Calculations on CdIn2GeN4 (Pmn21) (carriers: electrons) with HSE06 with spin-orbit coupling where it matters, over all directions yield an electron band mass of 0.13 m₀.
Calculations on Tl2Ge2O7 (P21/c) (carriers: electrons) with HSE06 with spin-orbit coupling where it matters yield an electron band mass of 0.23 m₀.
Calculations on Hg4InGa7O16 (R-3m) (carriers: electrons) with HSE06 with spin-orbit coupling where it matters, over all directions yield an electron band mass of 0.21 m₀.
With HSE06 with spin-orbit coupling where it matters, over all directions, we obtain for TeO3 (Cmcm) (carriers: electrons) an electron band mass of 0.57 m₀.
Calculations on PbHg3CdZn4Sn3O16 (P1) with r2SCAN, without spin-orbit coupling, over all directions yield an electron band mass of 0.17 m₀.
With HSE06 with spin-orbit coupling where it matters, over all directions, we obtain for BiMg2InO6 (R3) an electron band mass of 0.36 m₀.
With HSE06 with spin-orbit coupling where it matters, over all directions, we obtain for ordered In0.8Ga0.2N (P21) an electron band mass of 0.10 m₀.
With HSE06 with spin-orbit coupling where it matters, over all directions, we obtain for ZnInNS (Pca21) (carriers: electrons) an electron band mass of 0.16 m₀.